compound & case & method & remark & O K-edge XANES onset energy at σ = 0.25 Mb [eV] & center of mass of the O K-edge XAS spectrum between 528 and 548 eV [eV] & location of the 1st of 3 maxima in the O K-edge absorption cross-section [eV] & O K-edge photoabsorption peak location (no. 2 of 3) [eV] & E$_{peak}$ (O K-edge absorption, peak 3 of 3) [eV] \\
\hline
low-density amorphous InGaZnO$_{4}$ (5.53 g/cm³) & O atom (neighbours Ga at 1.87 Å (which has 4 O), In at 2.15 Å (5 O), In at 2.19 Å (5 O); 2.86 Å from the defect) at an O vacancy (charge 0; the missing O was bonded to 3 In; nearest metals In at 1.8 Å, In at 2.3 Å, In at 2.3 Å, Ga at 3.6 Å and Zn at 3.6 Å), smeared by 1 eV, energy axis anchored to the peak position measured for ZnO & LAK with a full core hole on r2SCAN geometries & such values missed their lab check; a learned potential made the glass & 531.03 & 538.22 & 532.5 & 535.0 & 538.8 \\